Calculated properties

MgO (space group Fm-3m), +1% uniaxial strain along [001]
functional: optPBE-vdW
E_strained − E_unstrained: 0.636 meV atom⁻¹
uniaxial stress (+ tensile, − compressive): 2.286 GPa

tetragonal RuCoNiAl₃ (space group P4mm), +2% biaxial strain in the (110) plane, other dimensions held
functional: HSE06
computed energy band gap: 0.00 eV